Calculated properties

Formula; Symmetry; System; Theory; Remark; Result
the reactant complex of the gas-phase ligand exchange MoO2Cl2 + BH3 → MoH(O)2Cl + BH2Cl; -; singlet; r2SCAN-D4//ωB97X-D3(BJ); not checked against measurements; enthalpy relative to the separated reactants at 298 K -90.0 kJ mol⁻¹
beta-Si3N4; No. 176; Mg-for-Si substitution neighboring a N vacancy, charge 0, spin 1/2, on the N site with 3 Si at a mean 1.73 Å, about Cs symmetry, nucleus: Si with 3 N at 1.69 Å, with the most spin; DD-PBE0 on HSE06 geometries; "this charge is never the stable one; the isotropic part lacks core polarization"; "²⁹Si a_iso -144 MHz; A_dip(²⁹Si) (A∥ = A_iso + 2A_dip) -20.2 MHz"
Si-I; -; substitutional Ga impurity neighboring a substitutional In impurity, charge -1, spin 1/2, about C3v symmetry, nucleus: Si with 4 Si at 2.35 to 2.36 Å, 7.94 Å from the atom with the most spin, mean of 3 alike; PBEsol on HSE06 geometries; -; integrated spin magnetization in the atom's Voronoi volume 0.012 electrons
CuAl2; I4/mcm; 0.2 at.% excess Al; PBEsol + transition-state theory with r2SCAN vibrations; "the same calculation in r2SCAN missed its lab check on diffusion in compounds; a lower path may exist"; "activation energy for net-transport (non-tracer) diffusion of Cu in the basal plane at 300 °C 1.80 eV; log10[D_Cu (cm² s⁻¹)] for net mass transport, not tracer diffusion, at 100 °C, ⊥ c -26.3; log10[D_Cu (cm² s⁻¹)] for net mass transport, not tracer diffusion, at 300 °C, ⊥ c -17.8; log10[D_Cu (cm² s⁻¹)] for net mass transport, not tracer diffusion, at 400 °C, ⊥ c -15.5"
amorphous InGaZnO4; -; "O atom (neighbours Ga at 1.87 Å (which has 4 O), Zn at 2.07 Å (2 O), In at 2.16 Å (5 O), Zn at 2.17 Å (4 O); 3.56 Å from the defect) at an O vacancy holding one H (charge -1; as H on metal; the missing O was bonded to 1 Ga and 2 Zn; nearest metals Zn at 1.9 Å, Ga at 2.0 Å, Zn at 2.1 Å, Ga at 2.6 Å and Zn at 2.9 Å)"; LAK on r2SCAN geometries; "such values missed their lab check; a learned potential made the glass; metals trap two of the electrons, and in HSE06 such forms are almost never as stable as charge +1; includes a lasting rearrangement of the glass"; "nuclear quadrupole coupling constant C_Q of ¹⁷O 3.19 MHz; EFG asymmetry parameter η 0.55"
CH4 adsorbed on Co/Si-terminated CoSi2(110); -; -; r2SCAN+rVV10//rev-vdW-DF2; the same calculation in rev-vdW-DF2 missed its lab check; adsorption energy ΔE_ads (exothermic negative) -0.18 eV
reaction Ti(N(CH3)2)4* + H* → Ti(N(CH3)2)3* + HN(CH3)2* on Al-terminated γ-TiAl(110); -; -; RPBE//rev-vdW-DF2; a lower path, on which other bonds change too, may exist; activation energy relative to the separately adsorbed reactants 1.64 eV
an O vacancy near the interface of SiO2 on Si3N4; -; 0.2 Å into the amorphous Si3N4 from interface 1, at a site bonded to 2 Si, Fermi level at the VBM of amorphous Si3N4, against O2 molecules; r²SCAN; "one site in one model; not checked against measurements"; formation energy of the 0 charge state 5.33 eV
bare, unpassivated (0001) surface of the α polymorph of Al2O3; -; Ga atom (bonded to 3 C, and to O of the surface) of intact adsorbed GaEt3, coverage = 0.73/nm2; PBEsol ΔSCF on r2SCAN+rVV10 geometries; "not checked against measurements; at best metastable, as a reacted form is lower"; core-level Ga 2p3/2 binding-energy shift (relative to Ga bonded to 3 C in gaseous GaEt3) -0.50 eV
a shorted capacitor of wurtzite AlN (0001) between C-ended TaC(111) electrodes; -; 8 cation planes thick, rock-salt TaC strained to fit the film, abrupt single-domain model; TASK on r2SCAN+rVV10 geometries; not checked against measurements; out-of-plane electric field E_film (negative if opposed to the polarization P) 10.7 MV/cm
gaseous SiF3(OPh)⁺; -; doublet, cation of: trifluoro(phenoxy)silane; ωB97X-D3(BJ); -; "net atomic charge of silicon in the Hirshfeld scheme 0.73 e; Hirshfeld q_min(F) -0.15 e; highest Hirshfeld charge on any F atom -0.14 e; Hirshfeld charge on the phenoxo ligand 0.71 e; spin population (Hirshfeld) of the silicon atom 0.01; unpaired spin population on each fluorine from Hirshfeld analysis 0.00"
post-reaction complex of the silylation TaF5 + SiHCl3 → Ta(SiCl3)F4 + HF in the gas phase; -; multiplicity = 1; ωB97X-D3(BJ); -; "hydrogen–fluorine distance for the bond that the reaction forms 0.98 Å; Mayer bond order of the H–F bond formed in the reaction 0.78"
perovskite PdLaO3; -; geometry optimized at the r²SCAN level, axis convention c < a < b; PBEsol + Boltzmann transport with a constant mean free path; "the same calculation in r2SCAN missed its lab check; the mean Hall coefficient's sign depends on the scattering that is assumed; so anisotropic that a polycrystal's value can lie far from the mean"; "initial slope dρ_H/dB of the ordinary Hall resistivity for B ∥ a at 295 K (negative if electron-like) -2.49 ×10⁻¹⁰ m³/C; 295 K ordinary Hall coeff. (low field, B along b, − for electrons, + for holes) 2.07 ×10⁻¹⁰ m³/C; ordinary Hall resistivity per unit field ρH/B at 295 K for weak B along c (negative for electron-like conduction) -2.26 ×10⁻¹⁰ m³/C; directional mean of the ordinary Hall coefficient for ωcτ ≪ 1 at 295 K (RH < 0 for electrons) -0.895 ×10⁻¹⁰ m³/C"
gas-phase dissociative electron attachment e⁻ + SiMe(OMe)3 → Si(OMe)3⁻ + CH3; -; -; PBE0-D3(BJ)//ωB97X-D3(BJ); not checked against measurements; reaction threshold energy from thermochemistry at 0 K 2.69 eV
a-TiO2 with an OH site density of 4.1 sites/nm²; -; "MoO2Cl2 adsorbed on a full inhibitor layer of (dimethylamino)trimethylsilane (bound by SiMe3(NMe2) + H* → SiC3H9* + C2H7N; 3.4 per nm²), simulation cell cross-section 1.46 nm²"; r2SCAN+rVV10; one patch of a glass that a learned potential made; "smallest separation between an O atom of the molecule and an H atom of an inhibitor 2.55 Å; precursor Mo height above the top non-hydrogen atom of the undisturbed layer 0.1 Å; net molecular charge in the adsorbed state (Bader partitioning) -0.02 e"
an extra La atom in amorphous Ga2O3; -; charge +1, Fermi level at mid-gap, mean over cells' lowest sites; r²SCAN; "not checked against measurements; a learned potential made the glass"; "solution energy with bulk lanthanum as the reference state -5.70 eV; solution energy relative to a free La atom -9.63 eV"
amorphous In-Ga-Zn oxide (In:Ga:Zn = 2:2:1); -; 14 Zn atoms, defect-free, quenched sample 4; r²SCAN; "not checked against measurements; a learned potential made the glass"; "initial-state ΔBE(Zn 1s), avg. of the 8 atoms bonded to 4 O vs. avg. of all Zn -0.02 eV; initial-state ΔBE(Zn 1s), avg. of the 6 atoms bonded to 5 O vs. avg. of all Zn 0.03 eV"
BaPd2P2; P4/mmm; r2SCAN structure; GGA-PBEsol; -; "(ρ₀λ)_a, constant mean free path 18.3 ×10⁻¹⁶ Ω m²; c-axis ρ₀λ figure of merit in the constant-mean-free-path approximation 36.0 ×10⁻¹⁶ Ω m²; ρλ product (constant mean free path, from the direction-averaged conductivity) 21.9 ×10⁻¹⁶ Ω m²"
zinc-blende-type Al0.75Sc0.25N alloyed with In at a cation fraction of 12.5%; -; cell and ions relaxed to zero stress, single Al30Sc12In6N48 SQS cell; LDA; not checked against measurements; lattice parameter a 4.528 Å
OH-terminated m-ZrO2(-111) (4.5 bridging OH nm⁻²); -; "surface O atom (bonded to H and 3 Zr; donating an H bond to O; 1.3 Å below the adsorbate-free surface's top heavy atom) beside reacted tBuCOOH (split into C5H9O2 (on Zr) and H (on O)), coverage = 0.75/nm2"; r2SCAN+rVV10; other products may be lower; "d(O–H) 0.97 Å; shortest O-Zr bond distance 2.19 Å; O-Zr bond length (max) 2.31 Å; H···O hydrogen-bond length (as donor) 1.89 Å"
LaF3 (0001) surface; -; reaction La* + CH3CN(g) → La(CH3CN)* at a top La atom (originally bonded to 9 F), 1.33 nm^2 surface supercell; ωB97M-V//r2SCAN+rVV10; not checked against measurements; ΔE_uptake of the ligand -0.67 eV
HF on clean W(110); -; molecular adsorption, coverage 0.88 nm⁻²; vdW-DF2; "the same calculation in r2SCAN+rVV10 missed its lab check; at best metastable, as a reacted form is lower in r2SCAN+rVV10"; adsorbate binding energy Eb (more negative = stronger binding) -0.20 eV
surface reaction CH3C(O)CC(CH)O_ads → CH2C(O)CC(CH)O_ads + H_ads on single-crystal Ir(211); -; -; r2SCAN+rVV10//rev-vdW-DF2; the same calculation in rev-vdW-DF2 missed its lab check; forward activation barrier from the adsorbed reactant 0.65 eV
layered hexagonal (held flat) AlN with Mg on 25% of the cation sites and Si on 25% of the cation sites; -; stress-free, one quasi-random Al24Mg12Si12N48 cell; HSE06 on r2SCAN+rVV10 geometries; not checked against measurements; "VBO vs. wurtzite phase, anion-site alignment 0.42 eV; shift of the conduction band minimum from its wurtzite-phase value, referenced to the anions -0.32 eV"
InF3 (01-12) surface; -; ligand transfer F* + Hhfac → hfac* + HF, which hands hfac to a top In atom (originally bonded to 6 F), 1.17 nm^2 surface supercell; ωB97M-V//r2SCAN+rVV10; "not checked against measurements; the product has a lower form"; "reaction energy from the separated reactants to the separated products 0.42 eV; ΔE_des of the gaseous product 1.12 eV"
a-SiO2 with an OH site density of 4.1 sites/nm²; -; "reaction O-[C4H12NSi]* + HfI4 → O-HfI3* + [C4H12NSi]I at a full inhibitor layer of bis(dimethylamino)dimethylsilane (bound by SiMe2(NMe2)2 + H* → SiC4H12N* + C2H7N; 2.1 per nm²), supercell area 1.45 nm², p_gas = 10 Pa"; transition-state theory on optB88-vdW//r2SCAN+rVV10; "not checked against measurements; one patch of a glass that a learned potential made; the slab has a lower form; with estimated vibrations"; base-10 logarithm of the unimolecular rate constant from the adsorbed state in s⁻¹ at 250 °C -2.6
niobium carbide (NbC); No. 225; Cu interstitial; PBEsol on r2SCAN geometries; "not checked against measurements; the ideal crystal is unstable in this method"; impurity formation energy of Cu with μ_Cu = E_bulk(Cu) 5.53 eV
RhH(PF3)4(a) → RhH(PF3)3(a) + PF3(a) on the rhodium (111) surface; -; -; rev-vdW-DF2; "this method missed its lab check; an adsorbed state has a lower form, perhaps behind a barrier; no saddle was found on the path"; E_max(proposed path) − E(adsorbed reactant) 0.00 eV
SiC-capped hcp Ru(0001) with a thin, melt-quenched cap; -; 43×10¹⁴ atoms/cm² in the layer, 2-sample average, 101 Å² lateral cell; PBEsol + Boltzmann transport; "the same calculation in r2SCAN missed its lab check; a learned potential made the layer"; "drift-momentum loss fraction 1 − p on electron scattering (specular = 0) 0.615; thickness-normalised excess resistivity Δρ·d for one surface of a thick film 4.42 μΩ cm nm"
a 3-atom Mo cluster on Ta(110); -; lowest form found, unreacted with the surface; RPBE; the same calculation in r2SCAN+rVV10 missed its lab check; "−E_form per atom of the adsorbed cluster, relative to isolated adatoms (positive = stable) 0.32 eV; reaction energy for cluster(N) → cluster(N−1) + isolated adatom, all adsorbed 0.51 eV; formation energy per atom with respect to bulk metal 0.63 eV; binding energy per atom relative to free atoms (positive = bound) 5.02 eV"
reaction C2H2* → 2 CH* on Mo/N-terminated β-Mo2N(001); -; -; rev-vdW-DF2; not checked against measurements; surface reaction energy ΔE, each adsorbate in its own cell -1.09 eV
a-HfO2 with an OH site density of 6.7 sites/nm²; -; FC6H4NH2 adsorbed, simulation cell cross-section 1.19 nm²; transition-state theory on rev-vdW-DF2//r2SCAN+rVV10; "not checked against measurements; one patch of a glass that a learned potential made"; "Ea(molecular desorption, 250 °C) in the Arrhenius rate law 1.07 eV; log10 of the first-order rate constant for molecular desorption in s⁻¹ at 150 °C 5.7; log10 of the first-order rate constant for molecular desorption in s⁻¹ at 250 °C 8.1; log10 of the first-order rate constant for molecular desorption in s⁻¹ at 350 °C 9.8; log10 of the first-order rate constant for molecular desorption in s⁻¹ at 450 °C 10.9"